Calculated properties

r2SCAN gives rhombohedral Ag₂₄BeSi₇O₃₂ in R3 (remark: the magnetic order is undecided) a magnetic moment of 0.14 μB/atom. r2SCAN+U+rVV10 gives BaCu3O4 in Cmmm a magnetic moment of 0.00 μB/atom. r2SCAN predicts that cubic Lu₂MgO₄ (lutetium magnesium oxide) in Fd3̄m has a magnetic moment of 0.00 μB/atom. r2SCAN+D4 predicts that trigonal ZnP₂O₆N₂H₆ in P3̄ has a magnetic moment of 0.00 μB/atom.